First-principles data

Calculations on the reaction Si-C + HF → Si-F + H-C of one molecule with one Si-C bond in SiOCN (amorphous, 11 at% H, model formula Si40O40N18C10H14) (minimum encountered when sampling such bonds) with PBE0-D3(BJ) on r²SCAN+rVV10 geometries (remark: barely checked against measurements; the glass is a bond-switching model; probably about 0.2 eV too low, to judge by coupled cluster on molecules) yield an E(TS) − E(free molecule) − E(empty glass) of 0.63 eV.